Relaxed structures from a DFT study of MoO2 adsorbed on Si-terminated Mo3Si(110) precovered with 8.9 O per nm²

They can include metastable forms and reference structures, such as a clean host or a free molecule. Learned potentials proposed many of the starting structures, and made any amorphous part.

A slab (Mo49O14Si24), relaxed in rev-vdW-DF2 with the first 32 atoms held:
87
Lattice="11.9807 0 0 -3.9936 11.2955 0 0 0 22.5" pbc="T T F"
Si 5.99 0 6
Si 9.984 1.412 6
Si 1.997 2.824 6
Si 5.99 4.236 6
Si -1.997 5.648 6
Si 1.997 7.06 6
Si 5.99 8.472 6
Si -1.997 9.884 6
Mo 0.499 0.706 6.865
Mo 3.494 0.706 6.865
Mo -0.499 3.53 6.865
Mo 8.486 3.53 6.865
Mo 4.493 6.354 6.865
Mo 7.488 6.354 6.865
Mo 0.499 9.178 6.865
Mo 3.494 9.178 6.865
Mo 7.987 0.706 7.729
Mo 5.99 2.118 7.729
Mo 3.994 3.53 7.729
Mo 1.997 4.942 7.729
Mo 0 6.354 7.729
Mo -1.997 7.766 7.729
Mo 7.987 9.178 7.729
Mo 5.99 10.589 7.729
Mo 1.498 2.118 8.594
Mo 10.483 2.118 8.594
Mo 6.489 4.942 8.594
Mo 9.485 4.942 8.594
Mo 2.496 7.766 8.594
Mo 5.491 7.766 8.594
Mo -1.498 10.589 8.594
Mo 1.498 10.589 8.594
Si 4.002 5.628 9.443
Si 4.006 9.884 9.417
Si 0.015 0.019 9.497
Si 3.985 1.404 9.467
Si 7.984 2.844 9.468
Si 0.005 4.239 9.475
Si 7.991 7.065 9.456
Si 0.01 8.466 9.465
Mo 9.476 0.649 10.339
Mo 6.56 0.737 10.289
Mo 2.557 3.56 10.334
Mo 1.506 6.304 10.345
Mo -1.432 6.383 10.332
Mo -2.487 9.124 10.337
Mo 6.544 9.21 10.293
Mo 5.467 3.456 10.373
Mo 5.86 6.4 11.149
Mo 3.91 7.824 11.116
Mo 1.962 9.216 11.113
Mo -0.055 2.208 11.196
Mo 9.902 3.599 11.172
Mo 7.911 5.055 11.165
Mo -0.032 10.638 11.163
Mo 1.945 0.683 11.269
Mo 7.496 2.209 12.07
Mo 3.47 5.052 12.138
Mo 8.369 7.801 12.093
Mo 4.504 10.562 12.112
Mo 4.61 2.099 12.245
Mo 0.532 4.998 12.176
Mo -0.449 7.845 12.177
Mo 7.467 10.558 12.164
Si 6.109 0.047 12.717
Si 10.062 1.425 12.734
Si 2.083 2.736 12.726
Si -1.96 5.597 12.725
Si 5.83 8.473 12.692
Si 6.113 4.305 12.764
Si 2.181 7.321 12.976
O 9.201 2.737 13.234
O 8.499 5.97 13.225
Si -1.557 10.082 13.25
O -2.801 11.166 13.24
O 0.577 3.133 13.25
O 5.221 5.587 13.258
O -2.084 8.5 13.408
O 2.04 5.74 13.532
O 7.238 8.862 13.535
O 9.959 0.026 13.61
O 6.097 2.903 13.638
O 3.39 3.272 13.582
O -0.66 6.125 13.603
Mo 0.974 9.516 13.832
O 2.215 8.245 14.419
O -0.581 10.232 14.618

A slab (Mo49O14Si24), relaxed in rev-vdW-DF2 with the first 32 atoms held:
87
Lattice="11.9807 0 0 -3.9936 11.2955 0 0 0 22.5" pbc="T T F"
Si 5.99 0 6
Si 9.984 1.412 6
Si 1.997 2.824 6
Si 5.99 4.236 6
Si -1.997 5.648 6
Si 1.997 7.06 6
Si 5.99 8.472 6
Si -1.997 9.884 6
Mo 0.499 0.706 6.865
Mo 3.494 0.706 6.865
Mo -0.499 3.53 6.865
Mo 8.486 3.53 6.865
Mo 4.493 6.354 6.865
Mo 7.488 6.354 6.865
Mo 0.499 9.178 6.865
Mo 3.494 9.178 6.865
Mo 7.987 0.706 7.729
Mo 5.99 2.118 7.729
Mo 3.994 3.53 7.729
Mo 1.997 4.942 7.729
Mo 0 6.354 7.729
Mo -1.997 7.766 7.729
Mo 7.987 9.178 7.729
Mo 5.99 10.589 7.729
Mo 1.498 2.118 8.594
Mo 10.483 2.118 8.594
Mo 6.489 4.942 8.594
Mo 9.485 4.942 8.594
Mo 2.496 7.766 8.594
Mo 5.491 7.766 8.594
Mo -1.498 10.589 8.594
Mo 1.498 10.589 8.594
Si -0.017 4.263 9.428
Si 7.981 11.26 9.428
Si 4.013 1.423 9.464
Si 8.005 2.826 9.474
Si 3.991 5.622 9.483
Si 7.984 7.063 9.456
Si 0.02 8.507 9.489
Si 3.983 9.884 9.499
Mo 2.536 3.549 10.326
Mo 1.466 6.285 10.346
Mo -1.457 6.408 10.272
Mo -2.515 9.106 10.316
Mo 6.538 9.209 10.334
Mo 9.478 0.635 10.357
Mo 6.566 0.772 10.359
Mo 5.48 3.49 10.362
Mo -0.05 2.169 10.981
Mo 1.909 0.737 11.088
Mo 9.904 3.52 11.206
Mo 7.928 5.003 11.158
Mo 5.928 6.376 11.166
Mo 3.901 7.766 11.15
Mo 1.938 9.18 11.25
Mo -0.049 10.714 11.185
Mo 4.367 2.172 12.141
Mo 0.403 4.959 12.067
Mo -0.549 7.882 12.112
Mo 7.543 10.678 12.092
Mo 7.526 2.223 12.189
Mo 3.419 4.938 12.178
Mo 8.487 7.824 12.192
Mo 4.621 10.679 12.232
Si 9.841 5.724 12.661
Si -2.007 10.059 12.707
Si 2.093 11.274 12.727
Si 5.926 8.515 12.781
Si 1.419 2.606 12.995
Si 6.163 4.461 12.982
O 4.564 0.33 13.241
Si 10.769 1.783 13.211
O 9.398 2.735 13.213
Si 2.364 7.234 13.237
O 1.167 8.374 13.215
O 1.844 5.641 13.427
O 10.251 0.222 13.535
O 5.97 2.893 13.526
O 2.945 3.101 13.502
O -0.715 6.099 13.468
O 7.381 8.994 13.513
O 7.408 0.515 13.589
O -1.949 8.609 13.564
Mo 4.87 6.601 13.829
O 0.162 2.244 14.118
O 6.156 5.387 14.427
O 3.332 7.362 14.612

A slab (Mo49O14Si24), relaxed in rev-vdW-DF2 with the first 32 atoms held:
87
Lattice="11.9807 0 0 -3.9936 11.2955 0 0 0 22.5" pbc="T T F"
Si 5.99 0 6
Si 9.984 1.412 6
Si 1.997 2.824 6
Si 5.99 4.236 6
Si -1.997 5.648 6
Si 1.997 7.06 6
Si 5.99 8.472 6
Si -1.997 9.884 6
Mo 0.499 0.706 6.865
Mo 3.494 0.706 6.865
Mo -0.499 3.53 6.865
Mo 8.486 3.53 6.865
Mo 4.493 6.354 6.865
Mo 7.488 6.354 6.865
Mo 0.499 9.178 6.865
Mo 3.494 9.178 6.865
Mo 7.987 0.706 7.729
Mo 5.99 2.118 7.729
Mo 3.994 3.53 7.729
Mo 1.997 4.942 7.729
Mo 0 6.354 7.729
Mo -1.997 7.766 7.729
Mo 7.987 9.178 7.729
Mo 5.99 10.589 7.729
Mo 1.498 2.118 8.594
Mo 10.483 2.118 8.594
Mo 6.489 4.942 8.594
Mo 9.485 4.942 8.594
Mo 2.496 7.766 8.594
Mo 5.491 7.766 8.594
Mo -1.498 10.589 8.594
Mo 1.498 10.589 8.594
Si 7.975 11.284 9.444
Si 4.01 1.422 9.452
Si 7.996 2.835 9.469
Si -0.005 4.232 9.459
Si 3.99 5.635 9.455
Si 7.992 7.057 9.451
Si 0.023 8.494 9.476
Si 3.985 9.879 9.481
Mo 6.542 0.76 10.335
Mo 5.486 3.497 10.348
Mo 2.561 3.553 10.284
Mo 1.481 6.275 10.348
Mo -1.447 6.403 10.302
Mo -2.498 9.115 10.296
Mo 6.559 9.201 10.334
Mo 9.456 0.632 10.374
Mo 1.912 0.734 11.12
Mo -0.064 2.149 11.15
Mo 5.894 6.379 11.134
Mo 3.901 7.784 11.146
Mo 9.892 3.575 11.172
Mo 7.904 5.055 11.199
Mo 1.93 9.178 11.244
Mo -0.057 10.693 11.165
Mo 4.418 2.165 12.148
Mo 7.453 2.264 12.146
Mo 0.506 4.935 12.121
Mo -0.529 7.878 12.124
Mo 7.55 10.592 12.141
Mo 3.487 4.992 12.178
Mo 8.462 7.824 12.17
Mo 4.552 10.575 12.223
Si 1.857 2.792 12.673
Si -1.937 5.605 12.675
Si -2.001 10.024 12.705
Si 2.062 11.258 12.709
Si 10.165 1.502 12.776
Si 5.918 8.483 12.776
Si 6.053 4.428 12.957
O 4.546 0.315 13.246
O 9.198 2.757 13.242
O 8.546 5.963 13.234
Si 2.401 7.273 13.246
O 1.182 8.389 13.221
O 5.957 2.847 13.522
O 1.916 5.671 13.454
O -0.621 6.132 13.518
O 7.356 8.96 13.546
O 10.1 0.06 13.59
O 7.378 0.481 13.559
O 3.217 3.223 13.563
O -1.952 8.572 13.557
Mo 4.88 6.594 13.852
O 6.105 5.321 14.425
O 3.365 7.405 14.627

A slab (Mo48O12Si24), relaxed in rev-vdW-DF2 with the first 32 atoms held:
84
Lattice="11.9807 0 0 -3.9936 11.2955 0 0 0 22.5" pbc="T T F"
Si 5.99 0 6
Si 9.984 1.412 6
Si 1.997 2.824 6
Si 5.99 4.236 6
Si -1.997 5.648 6
Si 1.997 7.06 6
Si 5.99 8.472 6
Si -1.997 9.884 6
Mo 0.499 0.706 6.865
Mo 3.494 0.706 6.865
Mo -0.499 3.53 6.865
Mo 8.486 3.53 6.865
Mo 4.493 6.354 6.865
Mo 7.488 6.354 6.865
Mo 0.499 9.178 6.865
Mo 3.494 9.178 6.865
Mo 7.987 0.706 7.729
Mo 5.99 2.118 7.729
Mo 3.994 3.53 7.729
Mo 1.997 4.942 7.729
Mo 0 6.354 7.729
Mo -1.997 7.766 7.729
Mo 7.987 9.178 7.729
Mo 5.99 10.589 7.729
Mo 1.498 2.118 8.594
Mo 10.483 2.118 8.594
Mo 6.489 4.942 8.594
Mo 9.485 4.942 8.594
Mo 2.496 7.766 8.594
Mo 5.491 7.766 8.594
Mo -1.498 10.589 8.594
Mo 1.498 10.589 8.594
Si -0.015 4.261 9.447
Si 7.983 11.262 9.431
Si 4.004 1.407 9.463
Si 8.003 2.827 9.478
Si 3.985 5.631 9.478
Si 7.99 7.061 9.455
Si 0.015 8.496 9.485
Si 3.989 9.882 9.499
Mo 5.473 3.456 10.314
Mo 2.546 3.551 10.339
Mo -1.451 6.407 10.294
Mo -2.514 9.103 10.321
Mo 6.548 9.212 10.303
Mo 9.471 0.637 10.356
Mo 6.558 0.769 10.358
Mo 1.46 6.289 10.352
Mo -0.058 2.159 11.001
Mo 1.899 0.737 11.095
Mo 9.909 3.532 11.221
Mo 7.934 5.009 11.152
Mo 5.934 6.381 11.162
Mo 3.934 7.777 11.19
Mo 1.931 9.236 11.203
Mo -0.078 10.696 11.193
Mo 0.407 4.938 12.131
Mo -0.561 7.899 12.145
Mo 7.496 10.631 12.119
Mo 4.352 2.146 12.164
Mo 7.501 2.235 12.2
Mo 3.422 4.799 12.202
Mo 8.452 7.796 12.188
Mo 4.572 10.662 12.214
Si 5.91 4.351 12.716
Si 9.848 5.724 12.68
Si 5.84 8.492 12.708
Si -2.068 10.052 12.72
Si 2.06 11.278 12.726
Si 2.122 7.086 12.768
Si 1.359 2.623 13.034
Si 10.733 1.759 13.222
O 9.37 2.723 13.22
O 1.186 8.363 13.249
O 4.536 0.319 13.264
O 10.219 0.196 13.539
O 2.915 3.024 13.532
O -0.715 6.084 13.512
O 7.389 0.496 13.58
O 6.059 2.945 13.612
O 1.99 5.627 13.561
O -1.978 8.606 13.579
O 7.25 8.849 13.551
O 0.114 2.204 14.149
